{"compound": "Ta5Sb4", "space_group": "I4/m", "system": "neutral Ta vacancy (12-fold site), 27-atom supercell, Sb-rich conditions", "method": "GGA-PBEsol", "E_form [eV]": 3.2}